Computed values

r2SCAN run on amorphous form of In2O3, O atom (neighbours In at 2.09 Å (which has 5 O), In at 2.18 Å (5 O), In at 2.29 Å (5 O), In at 2.45 Å (7 O); 2.47 Å from the defect) at an O vacancy holding one H (charge +1; as H on metal; the missing O was bonded to 3 In; nearest metals In at 1.6 Å, In at 2.2 Å, In at 2.4 Å, In at 3.1 Å and In at 3.8 Å) (remark: such values missed their lab check; a learned potential made the glass; includes a lasting rearrangement of the glass) finished: ¹⁷O quadrupolar coupling constant C_Q = 3.05 MHz, asymmetry parameter of the nuclear quadrupole interaction = 0.30
HSE06 on r2SCAN geometries run on amorphous form of InGaZnO4, O atom (bonded to 2 In and 2 Zn at 1.99 to 2.22 Å), quenched sample no. 4, free of defects (remark: such values missed their lab check; a learned potential made the glass) finished: ¹⁷O quadrupolar coupling constant C_Q = 1.98 MHz
HSE06 on r2SCAN geometries run on amorphous In-Zn oxide (In:Zn = 1:3), O atom (bonded to 1 In and 3 Zn; 3.05 Å from the defect) at an O vacancy holding two H (charge +2; as one H on metal and a hydroxyl; the missing O was bonded to 1 In and 3 Zn; nearest metals Zn at 2.0 Å, Zn at 2.3 Å, Zn at 2.4 Å, In at 2.4 Å and Zn at 3.2 Å) (remark: such values missed their lab check; a learned potential made the glass) finished: ¹⁷O quadrupolar coupling constant C_Q = -1.23 MHz
r2SCAN run on amorphous mixed oxide of indium, gallium and zinc in the atomic proportions 3:1:1, O atom (bonded to 2 In, 1 Ga and 1 Zn; 3.92 Å from the defect) at interstitial H (charge -1; as H on metal; nearest metals In at 1.9 Å, In at 1.9 Å, Ga at 2.7 Å, Zn at 3.0 Å and Zn at 3.0 Å) (remark: such values missed their lab check; a learned potential made the glass; usually not the lowest form at this charge; includes a lasting rearrangement of the glass) finished: ¹⁷O quadrupolar coupling constant C_Q = 2.50 MHz, asymmetry parameter of the nuclear quadrupole interaction = 0.76
r2SCAN run on amorphous mixed oxide of indium, gallium and zinc in the atomic proportions 3:1:2, O atom (bonded to 1 In, 1 Ga and 2 Zn at 1.84 to 2.13 Å), quenched sample no. 2, free of defects (remark: such values missed their lab check; a learned potential made the glass) finished: ¹⁷O quadrupolar coupling constant C_Q = -2.23 MHz, asymmetry parameter of the nuclear quadrupole interaction = 0.21
LAK on r2SCAN geometries run on amorphous In-Ga-O with In:Ga = 3:1, O atom (bonded to 2 In and 1 Ga; 2.78 Å from the defect) at interstitial H (charge +1; as a hydroxyl; nearest metals In at 2.7 Å, In at 2.8 Å, In at 2.8 Å, Ga at 3.0 Å and In at 3.2 Å) (remark: such values missed their lab check; a learned potential made the glass; includes a lasting rearrangement of the glass) finished: ¹⁷O quadrupolar coupling constant C_Q = 4.26 MHz
r2SCAN with semicore states run on amorphous mixed oxide of indium, gallium and zinc in the atomic proportions 1:1:2, O atom (bonded to 1 In and 3 Zn at 1.92 to 2.19 Å), quenched sample no. 3, free of defects (remark: such values missed their lab check; a learned potential made the glass) finished: ¹⁷O quadrupolar coupling constant C_Q = 1.22 MHz
HSE06 on r2SCAN geometries run on amorphous mixed oxide of indium, gallium and zinc in the atomic proportions 2:2:1, O atom (bonded to 1 In and 2 Ga at 1.88 to 2.13 Å), quenched sample no. 1, free of defects (remark: such values missed their lab check; a learned potential made the glass) finished: ¹⁷O quadrupolar coupling constant C_Q = 5.34 MHz
HSE06 on r2SCAN geometries run on amorphous In-Zn-O with In:Zn = 1:2, O atom (bonded to 2 In and 2 Zn; 2.88 Å from the defect) at interstitial H (charge -1; as H on metal; nearest metals Zn at 1.6 Å, In at 2.0 Å, Zn at 2.3 Å, Zn at 2.8 Å and In at 3.3 Å) (remark: such values missed their lab check; a learned potential made the glass; usually not the lowest form at this charge) finished: ¹⁷O quadrupolar coupling constant C_Q = 4.24 MHz
LAK on r2SCAN geometries run on amorphous In-Zn oxide (In:Zn = 1:5), O atom (bonded to 1 In and 3 Zn; 3.76 Å from the defect) at interstitial H (charge +1; as a hydroxyl; nearest metals Zn at 2.5 Å, Zn at 2.5 Å, Zn at 2.5 Å, Zn at 2.6 Å and Zn at 2.7 Å) (remark: such values missed their lab check; a learned potential made the glass) finished: ¹⁷O quadrupolar coupling constant C_Q = 2.03 MHz
r2SCAN with semicore states run on amorphous mixed oxide of indium, gallium and zinc in the atomic proportions 1:2:1, O atom (bonded to 2 In and 2 Zn at 1.96 to 2.19 Å), quenched sample no. 3, free of defects (remark: such values missed their lab check; a learned potential made the glass; the sign means little, as η is near 1) finished: ¹⁷O quadrupolar coupling constant C_Q = 1.42 MHz
r2SCAN with semicore states run on amorphous mixed oxide of indium, gallium and zinc in the atomic proportions 5:1:6, O atom (bonded to 1 In and 3 Zn at 1.93 to 2.10 Å), quenched sample no. 1, free of defects (remark: such values missed their lab check; a learned potential made the glass) finished: ¹⁷O quadrupolar coupling constant C_Q = 2.37 MHz
HSE06 on r2SCAN geometries run on amorphous mixed oxide of indium, gallium and zinc in the atomic proportions 1:3:2, O atom (bonded to 2 Ga and 1 Zn; 2.07 Å from the defect) at interstitial H (charge +1; as a hydroxyl; nearest metals Ga at 2.3 Å, Zn at 2.4 Å, Zn at 2.7 Å, Zn at 2.7 Å and Ga at 3.2 Å) (remark: such values missed their lab check; a learned potential made the glass) finished: ¹⁷O quadrupolar coupling constant C_Q = 5.48 MHz
r2SCAN run on amorphous In-Ga-O with In:Ga = 1:2, O atom (bonded to 2 In and 1 Ga; 3.11 Å from the defect) at an O vacancy (charge 0; the missing O was bonded to 1 In and 2 Ga; nearest metals Ga at 1.4 Å, Ga at 2.0 Å, In at 2.1 Å, Ga at 3.4 Å and Ga at 3.4 Å) (remark: such values missed their lab check; a learned potential made the glass) finished: ¹⁷O quadrupolar coupling constant C_Q = 5.36 MHz, asymmetry parameter of the nuclear quadrupole interaction = 0.45
HSE06 on r2SCAN geometries run on amorphous In-Zn-O with In:Zn = 1:1, O atom (bonded to 2 In and 2 Zn at 1.95 to 2.23 Å), quenched sample no. 1, free of defects (remark: such values missed their lab check; a learned potential made the glass) finished: ¹⁷O quadrupolar coupling constant C_Q = -2.11 MHz
LAK on r2SCAN geometries run on amorphous mixed oxide of indium, gallium and zinc in the atomic proportions 4:1:1, O atom (bonded to 4 In; 3.64 Å from the defect) at interstitial H (charge -1; as H on metal; nearest metals Zn at 1.7 Å, In at 2.3 Å, In at 2.4 Å, In at 2.5 Å and In at 3.0 Å) (remark: such values missed their lab check; a learned potential made the glass; usually not the lowest form at this charge; includes a lasting rearrangement of the glass) finished: ¹⁷O quadrupolar coupling constant C_Q = 2.91 MHz